WSnTe8 (P422) was studied in PBEsol (remark: doubtful: it includes the strain energy of another functional's geometry), where its enthalpy of formation equals 0.07 eV per atom.
SnGeSiO6 (P2) was studied in PBE, where its enthalpy of formation equals -1.81 eV per atom.